Calculated properties

[optB88-vdW//rev-vdW-DF2] Mo((CH3)3CN)2(HN(CH3)2)(N(CH3)2)(NH2) adsorbed on Mo/N-terminated β-Mo2N(001) (remark: the same calculation in rev-vdW-DF2 missed its lab check; some starts fell apart, so it may be short-lived): formation energy (against Mo(s), CH4(g), NH3(g) and H2(g)) = 4.23 eV
[rev-vdW-DF2] CHNH2 on (010)-oriented ScSi with a mixed Sc/Si terminating layer (crystal axes chosen so that c < a < b) (remark: this method missed its lab check): formation energy (against CH4(g), NH3(g) and H2(g)) = 1.40 eV
[r²SCAN+rVV10//rev-vdW-DF2] SiHCH3 adsorbed on Ru/Si-terminated CsCl-type RuSi(110) (remark: the same calculation in rev-vdW-DF2 missed its lab check): formation energy (against CH4(g), SiH4(g) and H2(g)) = -0.81 eV
[DFT-HSE06] peroxy linkage formed by self-trapped holes (charge state +2) in an amorphous oxide of In and Ga in the atomic ratio 2:1, on atoms within a few Å of an O site at the top of the valence band, originally bonded to In at 2.02 Å, In at 2.07 Å, In at 2.14 Å, Fermi level at the conduction band minimum, against the perfect film (remark: a learned potential made the glass; not checked against measurements, and a related check on crystals missed; one site in one model): formation energy (charge +2) = 2.81 eV
[RPBE//rev-vdW-DF2] surface-bound BBB on silicon-terminated tetragonal WSi2(112) (remark: the same calculation in rev-vdW-DF2 missed its lab check): formation energy (against BH3(g) and H2(g)) = -1.41 eV
[DFT-PBEsol] copper adatom on the (331) face of fcc copper, ideal cut (remark: not checked against measurements): formation energy (against the bulk) = 0.35 eV
[optB88-vdW//rev-vdW-DF2] atomic H adsorbed on Ir(111) precovered with 5.6 CO per nm², 1.61 nm² cell (remark: the same calculation in rev-vdW-DF2 missed its lab check on clean surfaces): formation energy (against H2(g)) = -0.42 eV
[optB88-vdW//rev-vdW-DF2] Co(CH3N(CH3)CH2CHN(CH3)CH3) fragment adsorbed on the (0001) surface of cobalt (remark: the same calculation in rev-vdW-DF2 missed its lab check): formation energy (against Co(s), CH4(g), NH3(g) and H2(g)) = 5.30 eV
[RPBE//rev-vdW-DF2] CH3C(CH2)(CH3)NH2 on the mixed nitrogen/titanium-terminated TiN (100) surface (remark: the same calculation in rev-vdW-DF2 missed its lab check): formation energy (against CH4(g), NH3(g) and H2(g)) = 3.92 eV
[optB88-vdW//rev-vdW-DF2] NHN adsorbed on Rh(111) (remark: the same calculation in rev-vdW-DF2 missed its lab check): formation energy (against NH3(g) and H2(g)) = 1.52 eV
[r²SCAN+rVV10//rev-vdW-DF2] SiCl2CH3 adsorbate on Si-terminated RhSi(011) with the MnP structure (lattice axes b < a < c) (remark: the same calculation in rev-vdW-DF2 missed its lab check; some starts fell apart, so it may be short-lived): formation energy (against CH4(g), SiH4(g), HCl(g) and H2(g)) = -2.73 eV
[RPBE//rev-vdW-DF2] flake-C10 adsorbed on Ru(10-15), flake-C10: two fused rings of six bare carbon atoms (remark: the same calculation in rev-vdW-DF2 missed its lab check): formation energy (against CH4(g) and H2(g)) = 18.30 eV